| compound | case | functional | remark | result |
|---|---|---|---|---|
| Si(SiH<sub>3</sub>)Cl⁻ formation by electron attachment to gas-phase Si(SiH<sub>3</sub>)Cl<sub>2</sub> with loss of a neutral chlorine atom | - | B2GP-PLYP-D3(BJ)//ωB97X-D3(BJ) | not checked against measurements | thermochemical threshold energy at 0 K 1.97 eV |
| conversion of adsorbed CH<sub>3</sub>C(O)CHC(CH<sub>2</sub>)O and adsorbed oxygen into adsorbed CH<sub>2</sub>C(O)CHC(CH<sub>2</sub>)O and adsorbed OH on Rh(211) | - | optB88-vdW//rev-vdW-DF2 | the same calculation in rev-vdW-DF2 missed its lab check; the barrier may be too low, as DFT didn't follow the whole path | activation barrier from the separately adsorbed reactants 0.93 eV |
| gas-phase reaction Ti(NMe2)2(OiPr)2 → Ti(NMe2)(OiPr)2 + NMe2 | - | a collision-limit estimate on CCSD(T)//PBE0-D3(BJ) | not checked against measurements | log10 of an upper bound on the high-pressure rate constant in s⁻¹ (200 °C) -15.0; log10 of an upper bound on the high-pressure rate constant in s⁻¹ (300 °C) -8.8; log10 of an upper bound on the high-pressure rate constant in s⁻¹ (400 °C) -4.5 |
| gas-phase reaction GeMe3(OMe) → GeHMe3 + HCHO | - | CCSD(T)//PBE0-D3(BJ) | not checked against measurements | reaction enthalpy at 298 K 125.9 kJ/mol |
| ionizing electron–Al(CF<sub>3</sub>)<sub>2</sub> collision in the gas phase that yields the Al(CF<sub>3</sub>) cation, a neutral CF<sub>3</sub> fragment and 2 free electrons | - | CCSD(T)//ωB97X-D3(BJ) | not checked against measurements | thermochemical threshold energy at 0 K 10.37 eV |
| O-site Cl in amorphous In-Ga mixed oxide ([In]:[Ga] = 2:1) | at an O site with original bond lengths of 1.86 and 1.94 Å (Ga–O) and 2.26 Å (In–O) | DD-PBE0 | a learned potential made the glass; not checked against measurements; one site in one model | reaction energy of filling the O vacancy (negative if favourable) (from ½Cl2, charge 0 when empty and +1 when filled, Fermi level at the conduction band minimum) -2.33 eV; reaction energy of filling the O vacancy (negative if favourable) (from ½Cl2, charge +2 when empty and +1 when filled, Fermi level at the conduction band minimum) -1.35 eV |
| Ta 2-mer on clean Si(100) reconstructed p(2×2) with buckled dimers | lowest-energy structure found, unreacted with the surface | HSE06+D3(BJ)//r²SCAN+rVV10 | the same calculation in r2SCAN+rVV10 missed its lab check; may include a change of the surface itself; rests on an intact structure that is metastable against reacting with the surface; the program warned about an electronic state | binding energy per atom against isolated adatoms (positive if bound) -0.08 eV; energy to detach one atom as an isolated adatom -0.16 eV; binding energy per atom against free atoms (positive if bound) 6.48 eV |
| cassiterite (tin dioxide) | C incorporated on the O sublattice, lowest formation energy configuration for each q | r2SCAN meta-GGA | not checked against measurements | lowest principal value of the elastic dipole (positive if it expands the crystal) (charge +2, Fermi level at the valence band top) 0.7 eV; middle principal value of the elastic dipole (positive if it expands the crystal) (charge +2, Fermi level at the valence band top) 7.2 eV; highest principal value of the elastic dipole (positive if it expands the crystal) (charge +2, Fermi level at the valence band top) 20.4 eV |
| gaseous NEtMe⁺ | singlet, rearranged, cation of: ethylmethylaminyl radical | ωB97X-D3(BJ) | - | shortest C-H distance 1.088 Å; shortest C-C distance 1.475 Å; shortest C-N distance 1.278 Å |
| clean (001)-oriented C54 TiSi<sub>2</sub> surface | surface Ti atom (bonded to 4 Si, and to 2 O and Ru of the adsorbate; level with the adsorbate-free surface's top heavy atom) beside reacted RuO4 (split into O3Ru (on Si and Ti) and O (on Si and Ti)), areal coverage of 0.64 per square nanometer | r²SCAN+rVV10 | the thin slab distorts; the surface is metastable, as it has a lower form; other products may be lower | shortest bond length Ti-Si 2.55 Å; longest bond length Ti-Si 2.83 Å; shortest bond length Ti-O (to the adsorbate) 1.93 Å; longest bond length Ti-O (to the adsorbate) 2.07 Å; bond length Ti-Ru (to the adsorbate) 2.52 Å |
| one Ag atom on free-standing graphene with a Stone-Wales defect | where it lands, in a periodic sheet of 72 atoms | r²SCAN+rVV10 | the atom heals the defect | work function (on the atom's side) 4.27 eV |
| amorphous SiO<sub>2</sub> film surface with an areal OH density of 4.1/nm² | reaction O-H* + HfCpCl3 → O-HfCl3* + CpH (HfCpCl3 = trichloro(cyclopentadienyl)hafnium) at a full inhibitor layer of (dimethylamino)trimethylsilane (bound by SiMe3(NMe2) + H* → SiC3H9* + C2H7N; 2.8 per nm²), 1.45 nm² surface unit cell | r²SCAN+rVV10 | one patch of a glass that a learned potential made; the slab has a lower form | reacting H-C distance at the transition state 1.30 Å; reacting Hf-O distance at the transition state 2.17 Å; reacting O-H distance at the transition state 1.41 Å; reacting Hf-C distance at the transition state (shortest of 5) 2.51 Å; reacting Hf-C distance at the transition state (longest of 5) 2.64 Å |
| dissociation of adsorbed NH into adsorbed H and N on Al-terminated Al<sub>3</sub>Ta(110) | - | optB88-vdW//rev-vdW-DF2 | not checked against measurements | reaction energy (each species adsorbed separately) 0.91 eV |
| P42/nmc tetragonal modification of HfO<sub>2</sub> | epitaxially strained to the (111) plane of the polar phase at -1% biaxial strain, in its own lowest-energy orientation | r2SCAN meta-GGA | the same calculation in r2SCAN+rVV10 missed its lab check; the tetragonal cell has distorted in this method | energy relative to the polar Pca21 film 63.4 meV per formula unit |
| C<sub>4</sub>H<sub>14</sub>N<sub>3</sub>⁺ cation in water | singlet, protonated at amine N; ligand, in any protonation state: diethylenetriamine | B3LYP-D4/C-PCM with no outer waters | - | N-H bond length of the most positive H 1.034 Å; zero-point energy 523.0 kJ/mol |
| one F atom filling a single Si vacancy in the top atomic layer of the Si-terminated (011) facet of PtSi | shortest axis b, longest axis c, fluorine relaxes out of the lattice site | r²SCAN+rVV10 on rescaled rev-vdW-DF2 geometries | the same calculation in rev-vdW-DF2 missed its lab check on pure metals; metastable, as the impurity lies over 1 eV lower away from the site | substitution energy (F taken from gaseous HF minus ½ H2, Si returned to solid Si) 0.78 eV; segregation energy (from the like site 5.1 Å deep, negative if this site is favored) -1.47 eV |